{"compound": "InGaZnO4 in the amorphous state", "system": "Zn atom (bonded to 4 O; 2.76 Å from the defect) at interstitial H (charge +1; as a hydroxyl; nearest metals Ga at 2.5 Å, In at 2.6 Å, In at 2.8 Å, Zn at 2.8 Å and Ga at 2.8 Å)", "method": "r²SCAN", "remark": "such values missed their lab check; a learned potential made the glass", "⁶⁷Zn quadrupolar coupling constant C_Q [MHz]": -27.8, "electric field gradient asymmetry parameter": 0.75}
{"compound": "amorphous In-Ga-Zn oxide (In:Ga:Zn = 1:1:4)", "system": "Zn atom (bonded to 4 O; 2.80 Å from the defect) at interstitial H (charge +1; as a hydroxyl; nearest metals Zn at 2.4 Å, Zn at 2.4 Å, Zn at 2.5 Å, Zn at 2.7 Å and Zn at 2.8 Å)", "method": "HSE06 on r2SCAN geometries", "remark": "such values missed their lab check; a learned potential made the glass", "⁶⁷Zn quadrupolar coupling constant C_Q [MHz]": 23.1}